formula, space group, theory, net magnetic moment μ [Bohr magnetons per atom]
orthorhombic Hf2Te5, "Pmma, #51", r2SCAN+rVV10, 0.0